DFT results

HSE06 + Boltzmann transport with a constant mean free path predicts that marcasite-type copper diselenide (r²SCAN geometry, c < a < b setting) (remark: the same calculation in r2SCAN missed its lab check) has an ordinary low-field Hall coefficient RH for B ∥ a at 295 K (negative for electrons) of 1.28 ×10⁻¹⁰ m³/C, a normal Hall coefficient at 295 K (low field along b, negative for n-type conduction) of 1.78 ×10⁻¹⁰ m³/C, a low-field ordinary RH (295 K, H ∥ c) of 3.44 ×10⁻¹⁰ m³/C and a 295 K ordinary Hall coeff. (low field, avg. over directions, − for electrons, + for holes) of 2.17 ×10⁻¹⁰ m³/C. RPBE-D3//r²SCAN+rVV10 gives CF2 adsorbate on a hydroxylated monoclinic HfO2(001) surface with a bridging OH coverage of 7.6 per nm² (not dissociated, surface concentration 0.95E14 cm-2) (remark: not checked against measurements; at best metastable, as a reacted form is lower in r2SCAN+rVV10) an adsorption energy (negative if bound) of -0.92 eV. r²SCAN on r²SCAN+rVV10 geometries predicts that a surface O atom (bonded to 3 Mg, and to Hf of the adsorbate; 0.1 Å above the adsorbate-free surface's top heavy atom) beside the adsorbed product of the step O-H* + Hf(NMe2)4 → O-Hf(NMe2)3* + HNMe2 on hydroxylated (111)-oriented MgO slab with 13.1 bridged OH groups per nm² (at a coverage of 1.09/nm²) (remark: the product may have lower forms) has a ground-state Bader charge of O of -1.46 e and a Bader charge on O in the core-hole state, including the charge of the hole of -0.84 e. PBE0-D3(BJ)//ωB97X-D3(BJ) gives the gas-phase dissociative ionization e⁻ + InCl3(OMe2) → InCl3 + Me2O⁺ + 2 e⁻ (remark: not checked against measurements) a thermochemical reaction threshold ΔE(0 K) of 10.55 eV. r2SCAN meta-GGA gives the Σ7 (111) twist grain boundary in diamond-cubic C a shortest distance between two carbon atoms of 1.44 Å. r²SCAN+rVV10 gives the reaction Sn (second layer) + Si (top layer) → Sn (top layer) + Si (second layer) (direct exchange between the top two layers; the two bonded atoms swap places directly, with no adatom or vacancy to help) on H/Si(001)-(2×1) with ε∥ = −3.0% (cell cross-section 2.22 nm² parallel to the surface) a ZPVE correction to the activation barrier of -0.08 eV and a ZPE(final state) − ZPE(initial state) of -0.03 eV. r²SCAN + Landauer transport predicts that the N-terminated rock-salt TaN(111)/fcc Al(111) interface (lower crystal first, 13:16 ratio of surface cells, max. strain 0.4%, 14° between close-packed directions of adjacent crystals) (remark: this method missed its lab check on sharp joins of pure metals; an idealized interface) has a specific resistance (resistance × area) of 3.60 fΩ m², a mean electron reflection coefficient for incidence from the bottom TaN layer of 86.0 %, an average electron reflection coefficient, incident from the top Al of 83.4 % and a conductance per area from the Landauer formula of 0.2350 ×10¹⁵ S/m². ωB97M-V/SMD//B3LYP-D4 gives the first transition state in the aqueous cleavage of the Si-O bond of Si(OH)3-OSO2OH (a cluster model of SiO2 in sulfuric acid) by acid hydrolysis with H3O⁺ (3 further explicit waters, etchant at 1 mol/L, associative path; at this point: Si-O forms) a Wiberg bond index (WBI) for the Si-O bond to the departing group of 0.60, an IAO partial charge of the central Si of 1.93 e, a q_IAO(leaving O) of -0.95 e and a Wiberg bond index of the forming Si–O bond of 0.19. r2SCAN meta-GGA gives Co on Al's site in InAl7N8 (Cm) (an ordered alloy, on the 4b site with 4 N neighbours at a mean 1.89 Å) (remark: this charge state isn't settled) a shortest Co–N separation, defect charge +1 of 1.87 Å and a cobalt displacement from the lattice site in the +1 charge state of 0.02 Å. ωB97M-V//ωB97X-D3(BJ) predicts that the Si2H5⁺ + SiH3⁻ channel in the electron-impact ion-pair dissociation of gas-phase Si3H8 (remark: not checked against measurements) has a thermochemical reaction threshold ΔE(0 K) of 9.29 eV. DFT-LDA predicts that the tetragonal polymorph of ZrO2 (P42/nmc) with 12.5% of its cation sites taken by Gd and 12.5% by Nb (zero external stress, random alloy modelled by one Zr24Gd4Nb4O64 SQS) (remark: the same calculation in r2SCAN+rVV10 missed its lab check) has a relative energy with respect to the ferroelectric Pca2_1 phase of -34.7 meV per formula unit. PBEsol ΔSCF on r²SCAN+rVV10 geometries gives a Zr atom (in C6H18N3Zr; bonded to 3 N, and to 2 N of the surface) of the adsorbed product of the step N-H* + Zr(NMe2)4 → N-Zr(NMe2)3* + HNMe2 on β-Si3N4 (0001) facet functionalized with NH2 at 6.0/nm² and NH at 6.0/nm² (at a coverage of 0.67/nm²) (remark: not checked against measurements; the product may have lower forms; less sure for a transition metal in a compound) a core-level Zr 3d5/2 binding-energy shift (relative to Zr bonded to 4 N in gaseous Zr(NMe2)4) of -1.07 eV. r²SCAN+rVV10 gives monoclinic (P21/c) ZrO2 with Ca on 3.12% of the cation sites and compensating vacancies on 1.56% of the O sites (clamped to the polar phase's (111) plane at +3% biaxial strain, in its own lowest orientation, one quasi-random Zr31CaO63 cell) a mean Bader charge on Ca atoms of 1.58 e, a mean Bader charge on Zr atoms of 2.68 e and a mean Bader charge on O atoms of -1.34 e. harmonic transition-state theory on rev-vdW-DF2 gives the reaction Ru(CH2CHCHCH2)(PhEt)* + O* → Ru(CH2CHCHCH2)* + cyclo[C(CH2CH3)CH(O)CHCHCHCH]* on Ru(10-11) (PhEt: ethylbenzene) (remark: this method missed its lab check on barriers; a lower path, on which other bonds change too, may exist; further bonds break past the saddle) a base-10 logarithm of the per-site forward rate constant in s⁻¹ at 200 °C and unit coverages of -25.0, a base-10 logarithm of the per-site forward rate constant in s⁻¹ at 300 °C and unit coverages of -18.1, a base-10 logarithm of the per-site forward rate constant in s⁻¹ at 400 °C and unit coverages of -13.2 and a log10 of the reverse reaction rate per site in s⁻¹ at unit coverages and 300 °C of -9.5. scalar-relativistic r²SCAN gives a single gas-phase pair of neutral Cu and Bi atoms (for the lowest-energy unrestricted determinant found) (remark: spin-contaminated, so the true ground state's may differ) a N↑ − N↓ at 0.35 Å separation of 2 and a N↑ − N↓ at 0.4 Å separation of 2. ωB97M-V/SMD//B3LYP-D4 predicts that the aqueous cleavage of the Ge-N bond of Ge(OH)3-NHGeH3 (a cluster model of germanium oxynitride) by F⁻ (associative pathway, 3 additional explicit waters, etchant concentration 1 mol/L) (remark: this method missed its lab check) has a ΔG(TS4) vs. separated reactants (Ge–N cleavage, 25 °C) of 44.4 kJ/mol and a Gibbs free energy of the product complex relative to the separated reactants at 25 °C of 6.4 kJ/mol.